{"formula": "gaseous MoH3⁻", "case": "quintet, anion of: molybdenum trihydride", "xc": "ωB97X-D3(BJ)", "shortest center-to-ligand Mo-H distance [angstrom]": 1.783, "maximum Mo–H distance (central atom to ligand) [angstrom]": 1.907, "H-Mo-H bond angle (min.) [degrees]": 88, "largest hydrogen–molybdenum–hydrogen bond angle [degrees]": 136}